{"compound": "Pb2O3", "space_group": "P21/c", "system": "+1.2% strain applied along the [100] axis", "experimental value": "unstrained Pb2O3 (monoclinic, P21/c): density 10.05 g/cm³", "method": "PBEsol", "lattice parameter a [Å]": 7.648, "unit-cell parameter b [Å]": 5.633, "c-axis lattice parameter [Å]": 7.788, "density [g/cm^3]": 9.946, "mean nearest-neighbor separation [Å]": 2.185, "shortest O–X distance (X in the first shell) [Å]": 2.121}
{"compound": "ordered In0.75Al0.25As", "space_group": "P3m1", "method": "HSE03", "calculated bandgap [eV]": 0.46}
{"compound": "Sb2TlP3", "space_group": "P-6m2", "method": "PBEsol", "near-Fermi-level density of states (DOS, window half-width ≈ 0.2 eV) [states/eV per atom]": 0.569}
{"compound": "WCrGe2Si2", "space_group": "Amm2", "method": "WC", "remark": "doubtful", "near-Fermi-level density of states (DOS, window half-width ≈ 0.2 eV) [states/eV per atom]": 0.181}